crystal; case; functional; remark; result
gaseous CHFI; name: fluoroiodomethyl radical; binary-encounter-Bethe (BEB) theory on Hartree-Fock orbitals with an ωB97M-V threshold; not checked against measurements; "peak total electron-impact ionisation cross-section 7.83 Å²; energy of the electron-impact ionisation cross-section maximum 70 eV"
gaseous Os(OH)4; name: tetrahydroxoosmium; binary-encounter-Bethe (BEB) theory on Hartree-Fock orbitals with an ωB97M-V threshold; "not checked against measurements; its ionization threshold is unsure; Hartree-Fock's electronic state may differ from DFT's; a ground state's spin is unsure"; "peak total electron-impact ionisation cross-section 11.4 Å²; energy of the electron-impact ionisation cross-section maximum 94 eV"
gaseous CrCl; name: chromium monochloride; binary-encounter-Bethe (BEB) theory on Hartree-Fock orbitals with an ωB97M-V threshold; "not checked against measurements; Hartree-Fock's electronic state may differ from DFT's"; "peak total electron-impact ionisation cross-section 7.10 Å²; energy of the electron-impact ionisation cross-section maximum 66 eV"
gaseous SnF2; name: tin difluoride; binary-encounter-Bethe (BEB) theory on Hartree-Fock orbitals with an ωB97M-V threshold; -; peak total electron-impact ionisation cross-section 5.15 Å²
gaseous AuO; name: gold monoxide; binary-encounter-Bethe (BEB) theory on Hartree-Fock orbitals with an ωB97M-V threshold; "not checked against measurements; Hartree-Fock's electronic state may differ from DFT's"; "peak total electron-impact ionisation cross-section 7.12 Å²; energy of the electron-impact ionisation cross-section maximum 87 eV"
gaseous CI; name: iodomethylidyne radical; binary-encounter-Bethe (BEB) theory on Hartree-Fock orbitals with an ωB97M-V threshold; not checked against measurements; "peak total electron-impact ionisation cross-section 6.96 Å²; energy of the electron-impact ionisation cross-section maximum 59 eV"
gaseous InH2(PH3); name: dihydrido(phosphine)indium; binary-encounter-Bethe (BEB) theory on Hartree-Fock orbitals with an ωB97M-V threshold; not checked against measurements; "peak total electron-impact ionisation cross-section 10.1 Å²; energy of the electron-impact ionisation cross-section maximum 62 eV"
gaseous SnF(OH)3; name: fluorotrihydroxotin; binary-encounter-Bethe (BEB) theory on Hartree-Fock orbitals with an ωB97M-V threshold; not checked against measurements; "peak total electron-impact ionisation cross-section 8.78 Å²; energy of the electron-impact ionisation cross-section maximum 98 eV"
gaseous Si(OH)(OMe)3; name: hydroxytrimethoxysilane; binary-encounter-Bethe (BEB) theory on Hartree-Fock orbitals with an ωB97M-V threshold; not checked against measurements; "peak total electron-impact ionisation cross-section 16.7 Å²; energy of the electron-impact ionisation cross-section maximum 88 eV"
gaseous As(OH)2; name: dihydroxoarsenic; binary-encounter-Bethe (BEB) theory on Hartree-Fock orbitals with an ωB97M-V threshold; not checked against measurements; "peak total electron-impact ionisation cross-section 6.95 Å²; energy of the electron-impact ionisation cross-section maximum 80 eV"
gaseous SnI2; name: tin diiodide; binary-encounter-Bethe (BEB) theory on Hartree-Fock orbitals with an ωB97M-V threshold; not checked against measurements; "peak total electron-impact ionisation cross-section 15.1 Å²; energy of the electron-impact ionisation cross-section maximum 50 eV"
gaseous SbCl2(SH); name: dichloro(sulfanyl)antimony; binary-encounter-Bethe (BEB) theory on Hartree-Fock orbitals with an ωB97M-V threshold; not checked against measurements; "peak total electron-impact ionisation cross-section 14.0 Å²; energy of the electron-impact ionisation cross-section maximum 64 eV"